First-principles data

Within r²SCAN, AlAg2NaF6 in Fm-3m (at 1.5 GPa) is found to have a conduction-band effective mass of 0.49 m_e.
Within rev-vdW-DF2, Nb3WS7Te in Pm (at 3 GPa) is found to have a calculated band gap of 0.00 eV.
face-centered cubic xenon was studied in r²SCAN+rVV10, where its volume per atom equals 57.3 Å^3/atom.
Ca3WO6 in P21/c (+1.2% uniaxial strain along [100]) was studied in r²SCAN, where its maximum first-shell W–neighbour separation r_max equals 1.943 Å and its average strain perpendicular to the loading direction equals -0.334 %.